Computed values

Calculations on trigonal PdNi₂ in P3̄m1 with EAM (force field) yield a volume per atom of 12.5 Å³ per atom.